When AsInSe<sub>3</sub> (No. 36) is calculated with r²SCAN+rVV10, the atomic volume is 25 Å³ per atom.
When Ni<sub>7</sub>Pt<sub>4</sub>Te (No. 123) is calculated with DFT-r2SCAN, the shear modulus G is 76 GPa and the Young's modulus is 201 GPa.